When SrV3O7 (Pmmn) is calculated with WC, the largest spin moment on one atom is 0.959 μB.
We ran TASK on HgF2 (Fm-3m) and found that its calculated widest gap near the Fermi level is 2.707 eV and its calculated gap between filled and empty levels is 2.707 eV.
We ran r2SCAN on La₅Se₄S(100) (I4/mmm, No. 139) (8.5 Å film) and found that its work function is 2.28 eV.
We ran rSCAN on a manganese substitutional on iridium (Mn_Ir) in NiAs-type SnIr (16.7% Mn) and found that its density of states within about 0.4 eV of the Fermi level is 0.461 states/eV per atom, its spin polarisation near the Fermi level is -17.05 %, its net spin moment of the cell is 3.913 μB and its largest spin moment on one atom is 3.889 μB.
We ran vdW-DF on a vanadium substitutional on nickel in B2 nickel monoaluminide (1 in 16) and found that its density of states within about 0.4 eV of the Fermi level is 0.544 states/eV per atom.
When As substituting for Si (5-fold site) in YIrSi3 (I4mm) (1 in 15) is calculated with LDA (remark: doubtful: it includes the strain energy of another functional's geometry), the substitution energy is 0.28 eV.
We ran PBEsol on a (110) slab of Pt₄Co₅ (about 11 Å thick ({100} on the underlying cubic axes)) and found that its work function is 5.26 eV.
When a silicon substitutional on arsenic (Si_As) (site 4 of 4) in AlIn₆P₃As₄ (Cm, No. 8) (1 in 12) is calculated with PET-MAD-S 1.6 (machine-learned potential), the substitution energy is 1.27 eV.